Simulation summary

Au3InSb2 (I4/mmm, No. 139) was studied in WC, where its near-Fermi-level density of states (DOS, window half-width ≈ 0.2 eV) equals 0.420 states/eV per atom.
Within rVV10, CuMgO4Zn2 (Pmm2, No. 25) is found to have a net spin moment of 0.12 μB per atom.